compound; case; functional; remark; energy relative to the average of the states with one more and one fewer electron (positive means this form is never stable) [eV]
Ga-Zn-O in the amorphous phase (Ga:Zn at. ratio 5:1); "O vacancy with two H 3.8 and 4.0 Å away (charge +1; as unbonded H and H on metal; the missing O was bonded to 3 Ga; the metals nearest to the vacant site are Ga at 1.7 Å, Ga at 2.1 Å, Ga at 2.5 Å, Ga at 3.0 Å and Ga at 3.4 Å)"; HSE06; "not checked against measurements; a learned potential made the glass"; 2.26
reduced-density amorphous InGaZnO4 (ρ = 5.24 g cm⁻³); "O vacancy holding one H (charge 0; as H on metal; the missing O was bonded to 2 In and 2 Zn; nearest metals Zn at 1.8 Å, Zn at 2.0 Å, Ga at 3.3 Å, In at 3.3 Å and In at 3.4 Å)"; HSE06; "not checked against measurements; a learned potential made the glass; it may ionize in a larger cell"; 1.24
Ga-Zn-O in the amorphous phase (Ga:Zn at. ratio 1:5); "O vacancy holding one H (charge 0; as H on metal; the missing O was bonded to 2 Ga and 1 Zn; nearest metals Ga at 1.8 Å, Ga at 1.8 Å, Zn at 1.9 Å, Zn at 3.3 Å and Zn at 3.4 Å)"; HSE06; "not checked against measurements; a learned potential made the glass; it may ionize in a larger cell"; 1.15
In-Zn-O in the amorphous phase (In:Zn at. ratio 5:1); "O vacancy with one H 2.5 Å away (charge 0; as H on metal; the missing O was bonded to 3 In and 1 Zn; the metals nearest to the vacant site are In at 2.0 Å, In at 2.4 Å, In at 2.5 Å, In at 2.5 Å and Zn at 3.7 Å)"; HSE06; "not checked against measurements; a learned potential made the glass; it may ionize in a larger cell"; 1.49
Ga-Zn-O in the amorphous phase (Ga:Zn at. ratio 1:2); "O vacancy holding one H (charge 0; as H on metal; the missing O was bonded to 2 Ga and 1 Zn; nearest metals Zn at 1.6 Å, Ga at 1.9 Å, Ga at 2.1 Å, Zn at 3.1 Å and Zn at 3.5 Å)"; HSE06; "not checked against measurements; a learned potential made the glass"; 1.01